Calculated properties

Formula	Space group	Case	expt.	Method	Remark	Result
O₃SbSr(101̄1) surface	R3̄, No. 148	-	-	r²SCAN	perhaps lowered by a distortion	surface formation energy 0.32 J m-2
sodium iridium selenide NaIrSe₂	Fd3̄m, No. 227	temperature: 300	-	PET-OMAD, anharmonic (SCPH), static frequency at 300 K, on a structure that the potential relaxed and DFT didn't	-	lowest static optical phonon frequency at Γ (SCPH, ML potential, 300 K) 49 cm-1
lanthanum yttrium chromium oxide La₃YCr₄O₁₆	P1, No. 1	-	-	r2SCAN+U	-	magnetic moment per atom 0.17 μB/atom
HfO₆Se₂	P3̄, No. 147	-	-	r2SCAN+rVV10	-	formation energy per atom -1.81 eV/atom
AgGe₂O₁₂Sc₂Sr₂V	I4₁/acd, No. 142	-	-	TASK	-	TASK-calculated energy separation between the lowest direct gap and the fundamental gap 0.01 eV
Cs₂In₂S₃Te	C2/c, No. 15	-	-	r2SCAN+rVV10	-	formation energy per atom -1.13 eV/atom
FeGeO₃	P1̄, No. 2	-	FeGeO3 (phase not stated): bulk modulus = 90 GPa	r2SCAN+U	-	bulk modulus B 129 GPa
palladium boride Pd₅B	P2₁/c, No. 14	-	-	r²SCAN	-	principal plasma energy ratio ħω_p,mid/ħω_p,max 0.98; fraction of incident solar radiation absorbed by a flat surface 35 %; daylight transmittance at a film thickness of 10 nm 28 %; LSPR quality factor −ε′/ε″ (λ = 633 nm) 0.43; optical reflectivity at a wavelength of 633 nm 62 %; ΔR between polarizations at 633 nm 2 points
Ca₂GeO₄(011) surface	Pnma, No. 62	-	-	r²SCAN	-	surface formation energy 1.17 J m-2
In2AlAs3	I-4m2	-	-	HSEsol	-	electronic part of the relative permittivity (ε_el) 10.14; lowest zone-centre optical mode frequency 56 cm-1; maximum phonon frequency ω_max at Γ (with NAC) 367 cm-1
hafnium selenide HfSe	P6̄m2, No. 187	-	-	r²SCAN	-	v_F (rms) 3.34 10⁵ m/s; a-axis plasma frequency 0.88 eV; b-axis plasma frequency 0.88 eV; c-axis plasma frequency 1.18 eV
In₂Te₅(I)	-	-	-	r2SCAN+rVV10	-	shear modulus 10 GPa; elastic modulus 27 GPa